First-principles data

4H-SiC, F substituting for C neighboring vanadium substituting for Si, 4H polytype, charge +1, spin 3/2, on the hexagonal site of C and the quasi-cubic site of Si, about C1 symmetry, nucleus: V with 3 C at 2.00 to 2.04 Å and 1 F at 2.05 Å, part of the defect and with the most spin by HSE06 (remark: transition-metal guests' couplings missed their lab check; this charge is never the stable one; a state with opposed spins is lower; the ground state is unsure; the orbital term is left out, and may be large) => ⁵¹V HFC tensor eigenvalue with the smallest absolute value -12.9 MHz, ⁵¹V principal hyperfine parameter Aii of intermediate magnitude -47.3 MHz, strongest principal component of the vanadium-51 hyperfine coupling -63.0 MHz, ⁵¹V isotropic HFCC (core polarisation only) -160 MHz